orthorhombic Hf0.5Zr0.5O2(100) on amorphous SiO2, Hf atom (bonded to 6 O at 1.94 to 2.59 Å and 1 Si at 2.96 Å; 2.0 Å from the defect's centre; 1.3 Å into the orthorhombic Hf0.5Zr0.5O2 from the interface) at an O vacancy (charge 0; 0.4 Å into the orthorhombic Hf0.5Zr0.5O2 from the interface) in a stack / HSE06 (remark: one small model of the interface; the alloy is an ordered stand-in) / Hf IAO charge (ground state): 1.43 e